First-principles data

Ti-O bond breaking by H2SO4(aq) in TiO2 modeled as a Ti(OH)3-OTi(OH)3 cluster, microsolvated by 3 additional H2O, c(preassociated etchant) = 1 mol/L, entering ligand first adds to the metal center by ωB97M-V/C-PCM//B3LYP-D4 (remark: this method missed its lab check; includes the metal's uptake of water; the metal may hold too few waters; forms with a further bridge, which can be much lower, were left out) → Gibbs energy of the reactant complex relative to the separated reactants (25 °C) -27.1 kJ/mol, Gibbs energy of the first transition state relative to the separated reactants (Ti-O forms, 25 °C) 25.2 kJ/mol, Gibbs energy of the intermediate relative to the separated reactants (with the bond whole and a new group other than water on the metal, 25 °C) -45.7 kJ/mol, Gibbs energy of the product complex relative to the separated reactants (25 °C) -4.5 kJ/mol
reaction of H2O2 with Ge(OGeH3)(OH)2–OGeH3 (model compound for GeO2) in water that cleaves the Ge–O linkage but not the reagent's O–O bond, associative pathway, 3 additional explicit waters, etchant concentration 1 mol/L by ωB97M-V/C-PCM//B3LYP-D4 (remark: this method missed its lab check) → Gibbs energy of the reactant complex relative to the separated reactants (25 °C) 27.6 kJ/mol, Gibbs energy of the first transition state relative to the separated reactants (Ge-O forms and 3 H transfers, 25 °C) 79.8 kJ/mol, Gibbs energy of the first intermediate relative to the separated reactants (adduct, 25 °C) 30.1 kJ/mol, Gibbs energy of the second intermediate relative to the separated reactants (adduct, 25 °C) 36.1 kJ/mol, Gibbs energy of the second transition state relative to the separated reactants (Ge-O breaks, 25 °C) 41.8 kJ/mol, Gibbs energy of the product complex relative to the separated reactants (25 °C) 41.8 kJ/mol
Si–C bond cleavage in Si(OH)3-CH2CH2SiH3 (SiC or SiCO cluster model) via acid hydrolysis with H3O⁺ in water, dissociative mechanism, 3 additional explicit waters, etchant concentration 1 mol/L by PBE0-D3(BJ)/SMD//B3LYP-D4 (remark: this method missed its lab check; probably too high, as the hydronium must stay beside the bond) → Gibbs energy of the reactant complex relative to the separated reactants (25 °C) 19.2 kJ/mol, Gibbs energy of the first transition state relative to the separated reactants (Si-C breaks and 2 H transfers, 25 °C) 181.5 kJ/mol, Gibbs energy of the intermediate relative to the separated reactants (with the bond broken and nothing in its place, 25 °C) 98.7 kJ/mol, Gibbs energy of the product complex relative to the separated reactants (25 °C) -55.8 kJ/mol
aqueous cleavage of the Si-O bond of Si(OCH3)2(CH=CH2)-OCH3 by OH⁻, associative pathway, 3 additional explicit waters, etchant concentration 1 mol/L by r2SCAN-D4/SMD//B3LYP-D4 (remark: this method missed its lab check) → Gibbs energy of the reactant complex relative to the separated reactants (25 °C) 31.2 kJ/mol, Gibbs energy of the first transition state relative to the separated reactants (Si-O forms, 25 °C) 65.6 kJ/mol, Gibbs energy of the intermediate relative to the separated reactants (adduct, 25 °C) 20.5 kJ/mol, Gibbs energy of the second transition state relative to the separated reactants (Si-O breaks and H transfer, 25 °C) 36.7 kJ/mol, Gibbs energy of the product complex relative to the separated reactants (25 °C) -18.8 kJ/mol
the aqueous cleavage of the Si-O bond of SiH2(SiH3)-OH (a cluster model of silicon) by HF with H3O⁺, 3 further explicit waters, etchant at 1 mol/L, its parts already together, associative path by DLPNO-CCSD(T)/CBS//B3LYP-D4 plus ωB97M-V/SMD solvation (remark: this method missed its lab check) → Gibbs energy of the reactant complex relative to the separated reactants (25 °C) 26.2 kJ/mol, Gibbs energy of the first transition state relative to the separated reactants (Si-F forms and 2 H transfers, 25 °C) 55.4 kJ/mol, Gibbs energy of the intermediate relative to the separated reactants (adduct, 25 °C) 14.4 kJ/mol, Gibbs energy of the product complex relative to the separated reactants (25 °C) -1.1 kJ/mol
the aqueous cleavage of the Si-Si bond of SiH(SiH3)2-SiH3 (a cluster model of silicon) by HF2⁻ with NH4⁺, 3 further explicit waters, etchant at 1 mol/L, its parts already together, associative path by PBE0-D3(BJ)/SMD//B3LYP-D4 (remark: this method missed its lab check) → Gibbs energy of the reactant complex relative to the separated reactants (25 °C) 27.9 kJ/mol, Gibbs energy of the first transition state relative to the separated reactants (Si-F forms, 25 °C) 88.5 kJ/mol, Gibbs energy of the intermediate relative to the separated reactants (adduct, 25 °C) 73.2 kJ/mol, Gibbs energy of the second transition state relative to the separated reactants (Si-Si breaks and 2 H transfers, 25 °C) 127.6 kJ/mol, Gibbs energy of the product complex relative to the separated reactants (25 °C) -11.7 kJ/mol
Si-O bond breaking by HCl(aq) in SiO2 modeled as a SiF3-OSi(OH)3 cluster, associative route in 1 M pre-associated etchant with 3 extra explicit solvent waters by r2SCAN-D4/SMD//B3LYP-D4 (remark: this method missed its lab check) → Gibbs energy of the reactant complex relative to the separated reactants (25 °C) 11.7 kJ/mol, Gibbs energy of the first transition state relative to the separated reactants (Si-Cl forms and Si-O forms, 25 °C) 74.9 kJ/mol, Gibbs energy of the first intermediate relative to the separated reactants (adduct, 25 °C) 53.1 kJ/mol, Gibbs energy of the second intermediate relative to the separated reactants (adduct, 25 °C) 51.6 kJ/mol, Gibbs energy of the third transition state relative to the separated reactants (Si-O breaks, 25 °C) 73.3 kJ/mol, Gibbs energy of the product complex relative to the separated reactants (25 °C) 60.7 kJ/mol
aqueous cleavage of the Sn-O bond of Sn(CH3)(OH)2-OSn(OH)2CH3 (a cluster model of a tin-oxo resist) by H2O2 (keeping its O-O bond), plus 3 explicit H2O, etchant conc. 1 M, route beginning with attachment of the incoming group to the metal by LC-ωPBE-D3(BJ)/SMD//B3LYP-D4 (remark: this method missed its lab check; includes the metal's uptake of water; the metal may hold too few waters; forms with a further bridge, which can be much lower, were left out) → Gibbs energy of the reactant complex relative to the separated reactants (25 °C) -0.9 kJ/mol, Gibbs energy of the first transition state relative to the separated reactants (Sn-O forms and 2 H transfers, 25 °C) 4.0 kJ/mol, Gibbs energy of the first intermediate relative to the separated reactants (with the bond whole and a new group other than water on the metal, 25 °C) -3.4 kJ/mol, Gibbs energy of the second transition state relative to the separated reactants (2 H transfers, 25 °C) 18.9 kJ/mol, Gibbs energy of the second intermediate relative to the separated reactants (with the bond whole and a new group other than water on the metal, 25 °C) 3.5 kJ/mol, Gibbs energy of the third transition state relative to the separated reactants (Sn-O breaks, 25 °C) 19.2 kJ/mol
HF2⁻ attack on the germanium model cluster GeH(GeH3)(OH)-H in water with cleavage of the Ge–H bond, 3 extra explicit H2O, [etchant] = 1 M, direct route, no adduct by ωB97M-V/C-PCM//B3LYP-D4 (remark: this method missed its lab check) → Gibbs energy of the reactant complex relative to the separated reactants (25 °C) 22.8 kJ/mol, Gibbs energy of the transition state relative to the separated reactants (Ge-F forms, Ge-H breaks and H transfer, 25 °C) 119.1 kJ/mol, Gibbs energy of the product complex relative to the separated reactants (25 °C) -8.8 kJ/mol
the aqueous cleavage of the Si-Si bond of SiH2(OH)-Si(SiH3)2GeH3 (a cluster model of SiGe) by OH⁻, 3 further explicit waters, etchant at 1 mol/L, associative path by r2SCAN-D4/SMD//B3LYP-D4 (remark: this method missed its lab check) → Gibbs energy of the reactant complex relative to the separated reactants (25 °C) -17.3 kJ/mol, Gibbs energy of the first transition state relative to the separated reactants (Si-O forms, 25 °C) 39.4 kJ/mol, Gibbs energy of the first intermediate relative to the separated reactants (adduct, 25 °C) 3.1 kJ/mol, Gibbs energy of the second transition state relative to the separated reactants (Si-Si breaks, 25 °C) 5.6 kJ/mol, Gibbs energy of the second intermediate relative to the separated reactants (with the bond broken and a new group on the center, 25 °C) -40.9 kJ/mol, Gibbs energy of the third transition state relative to the separated reactants (H transfer, 25 °C) -32.0 kJ/mol
aqueous cleavage of the Si-O bond of Si(CH2SiH3)(OH)2-OSiH3 (a cluster model of a low-k film or a silane's monolayer) by F⁻, associative pathway, 3 additional explicit waters, etchant concentration 1 mol/L by ωB97M-V/SMD//B3LYP-D4 (remark: this method missed its lab check) → Gibbs energy of the reactant complex relative to the separated reactants (25 °C) 19.7 kJ/mol, Gibbs energy of the first transition state relative to the separated reactants (Si-F forms, 25 °C) 42.7 kJ/mol, Gibbs energy of the intermediate relative to the separated reactants (adduct, 25 °C) 38.5 kJ/mol, Gibbs energy of the second transition state relative to the separated reactants (Si-O breaks, 25 °C) 64.9 kJ/mol, Gibbs energy of the product complex relative to the separated reactants (25 °C) 37.4 kJ/mol
reaction Si(OH)3-OSi(OH)3 + HF + H3PO4 (aq, Si-O cleavage, SiO2 cluster model), associative route in 1 M pre-associated etchant with 3 extra explicit solvent waters by ωB97M-V/SMD//B3LYP-D4 (remark: this method missed its lab check) → Gibbs energy of the reactant complex relative to the separated reactants (25 °C) 21.5 kJ/mol, Gibbs energy of the first transition state relative to the separated reactants (Si-F forms and H transfer, 25 °C) 59.7 kJ/mol, Gibbs energy of the first intermediate relative to the separated reactants (adduct, 25 °C) 34.1 kJ/mol, Gibbs energy of the second intermediate relative to the separated reactants (adduct, 25 °C) 29.1 kJ/mol, Gibbs energy of the third transition state relative to the separated reactants (Si-O breaks, 25 °C) 35.6 kJ/mol, Gibbs energy of the product complex relative to the separated reactants (25 °C) 4.7 kJ/mol